[PBEsol at r²SCAN's lattice] cubic Y2O3 [Ia-3], N on O's site next to Si on Y's site, charge +3, C1 symmetry, local vibrational mode: the 2nd highest of 5 (remark: its lab check passed, but had no case like this): harmonic wavenumber = 871 cm-1
[rev-vdW-DF2] Re_4 cluster on uncovered β-Si3N4(0001), lowest form found, unreacted with the surface (remark: the same calculation in r2SCAN+rVV10 missed its lab check; the surface is metastable, as it has a lower form): binding energy per atom against isolated adatoms (positive if bound) = 0.85 eV, energy to detach one atom as an isolated adatom = 0.38 eV, energy per atom relative to the bulk metal = 1.55 eV, binding energy per atom against free atoms (positive if bound) = 6.54 eV
[PBE0-D3(BJ)/SMD//B3LYP-D4] Ge–Ge bond rupture on HF2⁻ attack in aqueous medium (germanium represented by the cluster Ge(OH)F2–GeH3), 3 further explicit waters, etchant at 1 mol/L, associative path (remark: this method missed its lab check; the change with temperature is unreliable; B3LYP-D4 and ωB97M-V disagree, so the saddle may be misplaced; ωB97M-V's barriers for Ge and SiGe are far above those from measured etch rates): log10 of the Eyring rate per bond in s⁻¹ (80 °C, 1 mol/L of etchant) = -9.6
[RPBE//rev-vdW-DF2] CH2C(O)CHC(O)O adsorbed on Pt(111) (remark: the same calculation in rev-vdW-DF2 missed its lab check): formation energy (against CH4(g), H2O(g) and H2(g)) = 7.85 eV
[r²SCAN-D4//ωB97X-D3(BJ)] gas-phase dissociative electron attachment e⁻ + Zr(NHtBu)(OMe)3 → Zr(NHtBu)(OMe)2 + OCH3⁻ (remark: not checked against measurements): thermochemical threshold energy at 0 K = 3.22 eV
[HSE06 ΔSCF on r²SCAN geometries] amorphous In-Ga-Zn oxide (In:Ga:Zn = 1:1:2), O atom (neighbours Zn at 1.88 Å (which has 4 O), Zn at 1.88 Å (4 O), Zn at 1.94 Å (4 O); 3.63 Å from the defect) at an O vacancy with one H 4.8 Å away (charge -1; as H on metal; the missing O was bonded to 1 In and 2 Zn; the metals nearest to the vacant site are In at 1.4 Å, Zn at 2.0 Å, Zn at 2.5 Å, Zn at 3.1 Å and Zn at 3.3 Å) (remark: not checked against measurements; a learned potential made the glass; metals trap two of the electrons, and in HSE06 such forms are almost never as stable as charge +1; without the cell's charged background, about 0.2 eV higher per unit of positive charge): core-level O 1s binding-energy shift (relative to its element's mean in the defect-free film) = -1.17 eV
[r²SCAN+rVV10] dangling bond on twofold Hf-coordinated O with H added near the interface between amorphous HfO2 and a MoS2 monolayer, 1.5 Å into the amorphous HfO2 from interface 2 (remark: one site in one model; a lower structure may be missing; not checked against measurements): passivation reaction energy (negative if exothermic) exchanging atoms with H2 molecules (Fermi level at mid-gap of monolayer MoS2) = -1.96 eV
[r2SCAN meta-GGA] an extra Au atom in amorphous Ru46W28N26, relaxed from the largest voids, mean over sites (remark: this method missed its lab check; a learned potential made the glass; other atoms move most in some hops; the glass settled further at some sites; single hops understate the barrier to diffusion): barrier of the easiest single hop = 1.83 eV, solution energy at the easiest hop's saddle (against bulk Au) = 2.95 eV
[ωB97M-V/SMD//B3LYP-D4] the second transition state in the aqueous cleavage of the Si-Sb bond of SiF3-SbH2 (a cluster model of antimony-doped silicon) by water, 3 further explicit waters, in pure water, associative path; at this point: Si-Sb breaks: Si-Sb Wiberg bond order (bond to the leaving group) = 0.21, intrinsic atomic orbital charge on the central Si = 2.04 e, intrinsic atomic orbital charge on the leaving Sb = -0.44 e
[HISS] oxygen vacancy (V_O) in the vicinity of the SiO2/Si(111) interface, 2.2 Å into the amorphous SiO2 from interface 2, at a site bonded to 2 Si (remark: one site in one model; one charge is only metastable; the carrier is trapped on other atoms nearby; its rebonding leaves an atom further out short of a bond; the same calculation in HSE06 missed its lab check): transition level above valence band of Si (+1/0) = -0.59 eV
[r²SCAN+rVV10] SiMe3(NMe2) adsorbed on bare amorphous HfO2, coverage 0.84 per nm², intact (remark: one small patch, and a learned potential made the glass): deformation energy of the surface = 0.34 eV, deformation energy of the adsorbate = 0.38 eV, interaction energy of the deformed adsorbate and surface = -2.52 eV, nonlocal dispersion term of the adsorption energy = -0.58 eV
[rev-vdW-DF2] elementary step NH3* + * → NH2* + H* on Ir(100) (remark: this method missed its lab check): activation barrier from the adsorbed reactant = 1.06 eV, energy of the transition state relative to the gas-phase reactant = -0.32 eV
[r²SCAN on r²SCAN+rVV10 geometries] Al2O3(0001) (α phase, clean surface), surface Al atom (bonded to 5 O; 1.5 Å below the adsorbate-free surface's top heavy atom) beside intact adsorbed dicobalt hexacarbonyl tert-butylacetylene, coverage 0.73 per nm² (remark: a bond of the surface opens): Bader charge of Al (ground state) = 2.50 e, Bader charge of Al (with the core hole, counting its charge) = 2.96 e
[r2SCAN meta-GGA] an extra Ir atom in amorphous La2Si2O7, charge +3, mean over cells' lowest sites (remark: a learned potential made the glass): Bader charge of Ir = 1.28 e, net spin moment = 1 μB
[r2SCAN meta-GGA] Ga2O3 [R-3c], mode I cleavage on (0001), corundum-type structure, cut between atomic planes 0.60 Å apart, with Ga outermost on both sides: rigid separation energy (at a rigid opening of 1.05 Å) = 3.213 J/m², rigid separation energy (at a rigid opening of 1.4 Å) = 4.011 J/m², rigid separation energy (at a rigid opening of 1.9 Å) = 4.684 J/m², rigid separation energy (at a rigid opening of 2.6 Å) = 5.100 J/m², rigid separation energy (at a rigid opening of 3.6 Å) = 5.283 J/m², rigid separation energy (rigidly separated, far apart) = 5.334 J/m²
[PBEsol on HSE06 geometries] hafnon (HfO4Si), Si-Si pair (Si_{Hf}–Si_{Hf}), charge +1, spin 1/2, about C1 symmetry, nucleus: O with 1 Si at 1.63 Å and 2 Hf at 2.12 to 2.28 Å, 2.8 Å from the atom with the most spin: isotropic ¹⁷O hyperfine coupling a = -2.92 MHz, axial ¹⁷O hyperfine coupling b (A∥ = a + 2b) = -5.36 MHz, quadrupole coupling eQVzz/h of ¹⁷O = 2.46 MHz, net spin on the atom (in its Voronoi cell) = 0.032 electrons
[HSE06 hybrid DFT] a Si vacancy near the interface of nitrided SiO2 on the polar faces of 4H-SiC, 5.8 Å into the 4H-SiC from interface 1, the Si face, (0001), of 4H-SiC against nitrided SiO2, at a site bonded to 4 C (remark: one site in one model; the defect moves or rebonds away from this site): net spin moment (charge state +1) = 1 μB, shortest distance across the vacancy, C-C (charge state +1) = 1.53 Å, largest Hirshfeld spin of one atom, on C (charge state +1) = 0.46 μB
[LAK on r²SCAN+rVV10 geometries] 2H-MoTe2 (P63/mmc) with Ta on 2% of the Mo sites (2.6×10²⁰ cm⁻³), bulk layered crystal, periodic array of neutral dopants, at the undoped r2SCAN+rVV10 lattice, no spin-orbit coupling (remark: not checked against measurements; the sampled k-points may miss some valleys): Fermi level below the valence band edge (undoped host with as many holes in jellium) = 0.081 eV
[DD-PBE0 on HSE06 geometries] O4SiZr [I41/amd], P-P pair (P_{Si}–P_{Si}), charge +1, spin 1/2, about Cs symmetry (remark: this charge is never the stable one): net spin on all the O atoms = 0.22 electrons, net spin on all the P atoms = 0.01 electrons, net spin on all the Si atoms = 0.02 electrons, net spin on all the Zr atoms = 0.75 electrons
[HISS] rutile GeO2 [P42/mnm], N on O's site, net spin 0 μB at charge +5 and 1 μB at charge +4, in a metastable form at charge +5 (remark: it has rearranged away from the named sites; the same atoms are lower as another defect; an unsure charge correction): mass-weighted displacement ΔQ between the charge states (+5/+4) = 2.73 amu^½ Å, largest displacement of an atom between the charge states (+5/+4) = 0.27 Å
[HSE06 hybrid DFT] Si, Ga-Te pair (Ga_{Si}–Te_{Si}), charge 0, spin 1/2, about C3v symmetry (remark: the cell is far too small for this state; sensitive to the k-mesh): net spin on all the Ga atoms = 0.02 electrons, net spin on all the Si atoms = 0.96 electrons, net spin on all the Te atoms = 0.02 electrons
[HSE06 hybrid DFT] O-site Cl in amorphous In-Zn mixed oxide ([In]:[Zn] = 1:2) (remark: a learned potential made the glass; not checked against measurements; the sites that gave a value needn't be typical; some of the neutral vacancies are shallow in r2SCAN, and may ionise in a larger cell): standard deviation over sites of the Fermi level, counted upwards from the conduction band minimum, at which the ion takes two electrons and parts into a neutral O vacancy and a distant ion (charge +1) = 0.19 eV
[RPBE//rev-vdW-DF2] CH3C(CH2)NCH2* dissociation to CH3C(CH2)NCH* and H* on NiSi(010) with mixed Ni/Si termination (indexed with b < a < c): activation barrier from the adsorbed reactant = 1.61 eV, energy of the transition state relative to the gas-phase reactant = -0.53 eV
[HSE06 hybrid DFT] tetragonal O3SrTi, Ti-site Cd, net spin 1 μB at charge +1 and 0 μB at charge 0, in a metastable form at charge 0 (remark: depends on the cell's size; may include a distortion of the host itself; such barriers missed their lab check, and real ones can be far lower): classical capture barrier from the configuration-coordinate curves (electron capture at charge +1) = 0.28 eV